DFT results

Crystal & Symmetry & Case & Theory & Remark & Result \\
\hline
hafnium(IV) telluride & - & nanosheet & r²SCAN & - & electron affinity χ 4.74 eV \\
MgZnSiGeO6 & R3 & - & GGA-PBE & - & bulk modulus 165 GPa \\
cubic Laves phase LaAl2 & Fd-3m & - & r²SCAN & - & electronic DOS in a window of about ±0.4 eV centered on the Fermi energy 0.525 states/eV per atom \\
Pd & Fm-3m & (110) surface, 6.9 Å film & LDA (VWN) & doubtful: the average over energy may be far from the value at the Fermi level itself, and can even change the other way & electronic DOS in a window of about ±0.2 eV centered on the Fermi energy 2.247 states/eV per atom \\